Calculations on an As substitutional on Ta (site 2 of 2) in 6R-TaS2 (1/8 substitution) with BEEF-vdW yield a substitutional energy of 3.92 eV.

Calculations on a Ru substitutional on Ge in ZnGeO3 (space group Pnma) (1/8 substitution) with PBEsol yield a substitutional energy of 2.75 eV.

With HSE06, we obtain for a Sn substitutional on In (site 8 of 8) in In8PAs3Sb4 (space group Pmm2) (1/16 substitution) (remark: doubtful: it includes the strain energy of another functional's geometry) a substitutional energy of 1.05 eV.

Calculations on a Ga substitutional on Zn (next to 6 Cu and 8 Zn) in Cu4Zn3 (space group I4/mmm) (1/15 substitution) with WC (remark: doubtful: it includes the strain energy of another functional's geometry) yield a substitutional energy of 0.08 eV.